First-principles data

Q: What does DFT-r2SCAN give for tetragonal Ag2CeSi2 in I4/mmm (remark: the magnetic order is undecided)?
A: The magnetic moment is 0.00 μ_B/atom.

Q: What does DFT-r2SCAN give for monoclinic Ca3CdSn3 in C2/m?
A: The magnetic moment is 0.00 μ_B/atom.

Q: What does DFT-r2SCAN give for orthorhombic Ag5Pd in Cmmm?
A: The magnetic moment is 0.00 μ_B/atom.

Q: What does r2SCAN+rVV10 give for orthorhombic Ga2Sc7Te2 in Imm2?
A: The magnetic moment is 0.00 μ_B/atom.